Formula  System  Functional  Result
transition state in the aqueous cleavage of the Si-Si bond of SiH3-SiH3 (a cluster model of silicon) by water (helped by HF)  3 further explicit waters, etchant at 1 mol/L, direct path with no adduct; at this point: Si-O forms, Si-Si breaks and 5 H transfers  B3LYP-D4/C-PCM  Si-Si distance (bond to the leaving group) 3.339 Å; magnitude of the imaginary frequency 434 cm-1; Si-O distance (forming bond) 1.710 Å; angle between the forming bond and the bond to the leaving group 168 degrees
second transition state in the aqueous cleavage of the Si-Si bond of SiH2(OH)-Si(OH)3 (a cluster model of silicon) by HF  3 further explicit waters, etchant at 1 mol/L, associative path; at this point: Si-Si breaks  B3LYP-D4/C-PCM  Si-Si distance (bond to the leaving group) 3.433 Å; magnitude of the imaginary frequency 66 cm-1
first transition state in the aqueous cleavage of the Si-Si bond of SiH(SiH3)2-SiH3 (a cluster model of silicon) by OH⁻ with N(CH3)4⁺  3 further explicit waters, etchant at 1 mol/L, its parts already together, associative path; at this point: Si-O forms  B3LYP-D4/C-PCM  Si-Si distance (bond to the leaving group) 2.404 Å; magnitude of the imaginary frequency 113 cm-1; Si-O distance (forming bond) 2.306 Å; angle between the forming bond and the bond to the leaving group 175 degrees
gas-phase reaction Si(OCH3)3(CH2CH2CH3) + SiH(OSiH3)3 → Si(OCH3)2(CH2CH2CH3)(Si(OSiH3)3) + CH3OH  second reactant: a molecular model of a hydride; surface modeled: silica  ωB97X-D3(BJ)  Si-Si distance (new bond in the first product) 2.33 Å; Si-Si Mayer bond order (new bond in the first product) 0.89; Hirshfeld charge on the Si at the reaction site in the first product 0.38 e; H-O distance (new bond in the second product) 0.96 Å; H-O Mayer bond order (new bond in the second product) 0.98
the first transition state in the aqueous cleavage of the Si-Si bond of Si(OH)3-SiH3 (a cluster model of silicon) by water (helped by ethylenediamine)  3 further explicit waters, etchant at 1 mol/L, associative path; at this point: Si-O forms and 2 H transfers  B3LYP-D4/C-PCM  Si-Si distance (bond to the leaving group) 2.359 Å; magnitude of the imaginary frequency 498 cm-1; Si-O distance (forming bond) 1.993 Å; angle between the forming bond and the bond to the leaving group 84 degrees
the first transition state in the aqueous cleavage of the Si-Si bond of Si(OH)3-SiH3 (a cluster model of silicon) by OH⁻  6 further explicit waters, etchant at 1 mol/L, associative path; at this point: Si-O forms and H transfer  B3LYP-D4/C-PCM  Si-Si distance (bond to the leaving group) 2.333 Å; magnitude of the imaginary frequency 172 cm-1; Si-O distance (forming bond) 2.386 Å; angle between the forming bond and the bond to the leaving group 79 degrees
second intermediate in the aqueous cleavage of the Si-Si bond of Si(OH)3-SiH3 (a cluster model of silicon) by water (helped by F⁻)  3 further explicit waters, etchant at 1 mol/L, associative path; at this point: with the bond broken and a new group on the center  B3LYP-D4/C-PCM  Si-Si distance (bond to the leaving group) 4.587 Å
aqueous SiH(OH)-SiH2 in the ring SiH(OH)(SiH2)3  before reaction begins at the bond denoted by the dash  B3LYP-D4/C-PCM  Si-Si distance (bond to the leaving group) 2.368 Å
third transition state in the aqueous cleavage of the Si-Si bond of Si(OSiH3)3-SiH3 (a cluster model of silicon under its native oxide) by HF2⁻  3 further explicit waters, etchant at 1 mol/L, associative path; at this point: 2 H transfers  B3LYP-D4/C-PCM  Si-Si distance (bond to the leaving group) 4.070 Å; magnitude of the imaginary frequency 474 cm-1
third transition state in the aqueous cleavage of the Si-Si bond of Si(SiH3)2(OH)-SiH3 (a cluster model of silicon) by F⁻  1 further explicit water, etchant at 1 mol/L, associative path; at this point: H transfer  B3LYP-D4/C-PCM  Si-Si distance (bond to the leaving group) 4.009 Å; magnitude of the imaginary frequency 724 cm-1
transition state in the aqueous oxidation of the Si-Si bond of SiH(SiH3)2-SiH3 (a cluster model of silicon) by H2O2 with HCl  3 further explicit waters, etchant at 1 mol/L, its parts already together, one-step oxidation; at this point: 2 Si-O bonds form, Si-Si breaks, O-O breaks and H transfer  B3LYP-D4/C-PCM  Si-Si distance (bond to the leaving group) 2.457 Å; magnitude of the imaginary frequency 605 cm-1; Si-O distance (forming bond) 2.616 Å; angle between the forming bond and the bond to the leaving group 49 degrees
first transition state in the aqueous cleavage of the Si-Si bond of Si(OH)3-SiH2OH (a cluster model of silicon) by OH⁻  3 further explicit waters, etchant at 1 mol/L, associative path; at this point: Si-O forms  B3LYP-D4/C-PCM  Si-Si distance (bond to the leaving group) 2.335 Å; magnitude of the imaginary frequency 155 cm-1; Si-O distance (forming bond) 2.368 Å; angle between the forming bond and the bond to the leaving group 77 degrees